[DD-PBE0 on HSE06 geometries] wurtzite AlN, defect pair of a calcium atom occupying an aluminum lattice site and an oxygen atom occupying a nitrogen lattice site, charge +1, spin 1/2, about C1 symmetry, nucleus: Al with 4 N at 1.86 to 1.91 Å, 1.91 Å from the atom with the most spin: e²qQ/h of ²⁷Al = 6.88 MHz, atomic spin population (Voronoi partitioning) = -0.004 electrons